We ran r2SCAN on Pt₈Sc [I4/mmm] and found that its density of electronic states at ε_F is 1.04 per eV per atom. When AlZnAg₂ [Imm2] is calculated with r2SCAN, the density of electronic states at ε_F is 0.18 per eV per atom. When Mn₃WSc₂ [C2/m] is calculated with r2SCAN with spin–orbit coupling, the magnetocrystalline anisotropy constant is 4.76 MJ/m³ and the magnetic anisotropy ΔE is 1.0 meV per magnetic atom. When CdH₂S₂O₈ [P2₁/c] is calculated with r2SCAN+rVV10, the a-axis hole mass m_h,a is 5.0 mₑ and the effective mass of holes along c* is 28 mₑ.